At the DFT-LDA level, Ca4SiI2Br2 (space group P-42m) shows a highest Gamma-point phonon wavenumber of the calculated cell of 246.1 1/cm. At the DFT (PBE) level, MgZnSe2 (space group P-4m2) shows a highest Gamma-point phonon wavenumber of the calculated cell of 294.1 1/cm and an E_mix (ref. ZnSe and MgSe, both F-43m) of 13.15 meV/atom. According to DFT (PBE), Hf2Zr2Si4Se3S (space group I4mm) has a highest Gamma-point phonon wavenumber of the calculated cell of 401.3 1/cm and an E_mix (ref. HfZrSi2S2 and HfZrSi2Se2, both P4mm) of 7.471 meV/atom. According to PW91, zinc-blende SiGe (space group F-43m) has a highest Gamma-point phonon wavenumber of the calculated cell of 401.4 1/cm and an enthalpy of mixing ΔH_mix with respect to pure Fd-3m germanium and Fd-3m silicon of 32.74 meV/atom. At the DFT-LDA level, LiNaS (space group F-43m) shows a highest Gamma-point phonon wavenumber of the calculated cell of 369.2 1/cm. At the DFT (PBE) level, BaSrHfZrO6 (space group I-4) shows a highest Gamma-point phonon wavenumber of the calculated cell of 777.8 1/cm. According to DFT (PBE), Ag4Br3Cl (space group Pm-3m) has a highest Gamma-point phonon wavenumber of the calculated cell of 126.7 1/cm and an E_mix (ref. AgCl and AgBr, both Fm-3m) of 3.178 meV/atom. At the DFT (PBEsol) level, Ba2SrPbO (space group P4/mmm) shows a highest Gamma-point phonon wavenumber of the calculated cell of 207.5 1/cm. At the PET-OMAD-S (machine-learned potential) level, defect chalcopyrite CdGa2Te4 shows a highest Gamma-point phonon wavenumber of the calculated cell of 216.4 1/cm. According to DFT (r2SCAN), Sc2O2Se (space group I4/mmm) has a highest Gamma-point phonon wavenumber of the calculated cell of 689.0 1/cm. According to r2SCAN+D3(BJ), K4Se3S3 (space group P1) has a highest Gamma-point phonon wavenumber of the calculated cell of 457.7 1/cm and an E_mix (ref. K2S3 and K2Se3, both Cmc21) of 26.66 meV/atom. At the DFT-LDA level, Cd2SeS (space group P-4m2) shows a highest Gamma-point phonon wavenumber of the calculated cell of 283.2 1/cm and an E_mix (ref. CdS and CdSe, both F-43m) of 5.772 meV/atom. According to GFN1-xTB (tight binding), InGa2Al3AsP5 (space group Cm) has a highest Gamma-point phonon wavenumber of the calculated cell of 384.6 1/cm and an E_mix (ref. InGa2Al3As6 and InGa2Al3P6, both Cm) of -14.66 meV/atom. At the PET-MAD-S 1.6 (machine-learned potential) level, ScAlB2N4 (space group P3m1) shows a highest Gamma-point phonon wavenumber of the calculated cell of 1173 1/cm. According to DFT (PBEsol), Li4ClF3 (space group Pm-3m) has a highest Gamma-point phonon wavenumber of the calculated cell of 621.7 1/cm. At the DFT (r2SCAN) level, CuAu-ordered GaAlAs2 shows a highest Gamma-point phonon wavenumber of the calculated cell of 374.6 1/cm. According to WC, Cd4Se3S (space group P-43m) has a highest Gamma-point phonon wavenumber of the calculated cell of 275.3 1/cm. At the DFT (r2SCAN) level, Cd3ZnTe2S2 (space group Cmm2) shows a highest Gamma-point phonon wavenumber of the calculated cell of 259.6 1/cm and an E_mix (ref. Cd3ZnTe4 and Cd3ZnS4, both P-43m) of 43.77 meV/atom. According to DFT (PBEsol), HfSi3O8 (space group Immm) has a highest Gamma-point phonon wavenumber of the calculated cell of 935.6 1/cm. At the DFT (r2SCAN) level, chalcopyrite ZnGeAs2 (space group I-42d) shows a highest Gamma-point phonon wavenumber of the calculated cell of 275.0 1/cm. According to Stillinger-Weber (force field), CdZnSeTe (space group P3m1) has a highest Gamma-point phonon wavenumber of the calculated cell of 301.3 1/cm. According to DFT (PBE), K2Li2HfTiN4 (space group I-42m) has a highest Gamma-point phonon wavenumber of the calculated cell of 731.7 1/cm, an E_mix (ref. KLiTiN2 and KLiHfN2, both P-4m2) of 6.604 meV/atom, a harmonic mean of the directional hole effective masses of 1.033 m0, an arithmetic mean of the Voigt and Reuss shear moduli of 25.26 GPa, a Young's modulus (Voigt–Reuss–Hill average) of 66.77 GPa and a Poisson's ratio (Voigt–Reuss–Hill average) of 0.322. At the MACE-MPA-0 (machine-learned potential) level, Na3Li5O4 (space group P-43m) shows a highest Gamma-point phonon wavenumber of the calculated cell of 503.5 1/cm.